Computed values

At the r²SCAN+rVV10 level, a surface O atom (bonded to Si, and to Si of the adsorbate; accepting an H bond from O; 0.1 Å above the adsorbate-free surface's top heavy atom) beside the adsorbed product of the step O-SiH(NMe2)2* + O3 → O-Si(NMe2)2(OOOH)* (earlier: SiH(NMe2)3 binds at O-H and loses NMe2 as HNMe2) on SiO2(101) (α-cristobalite, single SiOH: 4.9 nm⁻²) (adsorbate coverage of 0.61 per nm²) (remark: the product may have lower forms) shows a bond length O-Si of 1.62 Å, a bond length O-Si (to the adsorbate) of 1.63 Å and a hydrogen-bond length from H to its acceptor (accepted from O) of 2.20 Å. At the LAK with a full core hole on r²SCAN geometries level, an O atom (neighbours In at 2.08 Å (which has 4 O), In at 2.26 Å (4 O), In at 2.26 Å (6 O); 2.29 Å from the defect) at an O vacancy (charge 0; the missing O was bonded to 4 In; nearest metals In at 1.8 Å, In at 1.9 Å, In at 2.3 Å, In at 2.8 Å and Zn at 3.8 Å) in amorphous oxide with a metal composition of In:Ga:Zn = 3:1:1 (remark: such values missed their lab check; a learned potential made the glass; the structure isn't a minimum in HSE06; includes a lasting rearrangement of the glass) shows a shift of the onset of the O K-edge absorption (relative to the same atom without the defect) of -1.07 eV and a shift of the centroid of the O K-edge absorption (relative to the same atom without the defect) of -0.32 eV. At the RPBE level, a Co adatom on Nb(100) (remark: the same calculation in r2SCAN+rVV10 missed its lab check on barriers) shows a hopping diffusion barrier in the easiest direction of 1.060 eV and a barrier for exchange with a surface atom of 1.386 eV. At the r²SCAN + transition-state theory level, oxygen vacancy in amorphous Ga–Zn–O (Ga:Zn = 5:1) (mean across sites) (remark: a learned potential made the glass; not checked against measurements; leaves out hops that are too fast for the theory, which lowers the mean) shows a log10 of the lowest-barrier hop's rate per second (charge +2, the vacancy moves, at 100 °C) of 3.7. According to r²SCAN, interstitial hydrogen in amorphous tin zinc oxide (Sn:Zn = 1:2) (charge: -1, H–Zn bonds: 1.65 Å and 1.71 Å, nearest O to H: 2.52 Å) (remark: a learned potential made the glass; this method's wavenumbers just missed their lab check) has a highest harmonic wavenumber of H of 1664 cm-1 and a Bader charge of H of -0.43 e. According to GGA-PBEsol, anion-substituted WZ Al0.75Sc0.25N ([As] = 8.33% of anions) (cell relaxed to zero stress, single Al36Sc12N44As4 SQS, all units switched together via the layered hexagonal phase) (remark: the same calculation in r2SCAN+rVV10 missed its lab check; real films switch at far lower fields) has an intrinsic coercive field from the path's steepest slope (forward) of 21.3 MV/cm and an intrinsic coercive field from the path's steepest slope (backward) of 19.7 MV/cm. According to r²SCAN+rVV10, XeF2 on Cl-terminated Si(111), all top-layer Si dangling bonds capped by Cl (coverage 0.87 per nm², reacted: split into Xe (unbound) and 2 × F (on Si), 2 Xe-F bonds opened) (remark: not checked against measurements; other products may be lower) has a reactive adsorption energy from the gas (negative if exothermic) of -4.89 eV. According to PBEsol on rescaled r²SCAN geometries, a freestanding [100]-oriented nanowire, 0.96 nm in diameter, of Mo3Si [Pm-3n] (24 atoms per unit cell, composition Mo18Si6, T = 300 K, transport along the wire axis) (remark: not checked against measurements) has a ballistic conductance (Fermi level shifted by -0.2 eV) of 7.60 G₀, a ballistic conductance (Fermi level shifted by -0.1 eV) of 7.58 G₀, a ballistic conductance (Fermi level shifted by +0.1 eV) of 6.96 G₀ and a ballistic conductance (Fermi level shifted by +0.2 eV) of 7.09 G₀.